We ran r²SCAN+rVV10 with HSE06 band edges on N at the S position (NS) in Mo2SeS3 (#156) (site 1b at 1/3 2/3 0.88, in the growth that favours it most) and found that its formation energy with Fermi level at valence band top (charge 0) is 1.66 eV and its formation energy with Fermi level at valence band top (charge -1) is 1.82 eV.

We ran r²SCAN+rVV10 with HSE06 band edges on Mg vacancy in MgCdTe2 (Pmn21) (in the growth that favours it most) (remark: further charges may be stable) and found that its formation energy with Fermi level at valence band top (charge +3) is 1.82 eV, its formation energy with Fermi level at valence band top (charge +2) is 1.51 eV, its formation energy with Fermi level at valence band top (charge 0) is 2.17 eV, its formation energy with Fermi level at valence band top (charge -1) is 2.56 eV and its formation energy with Fermi level at valence band top (charge -2) is 3.60 eV.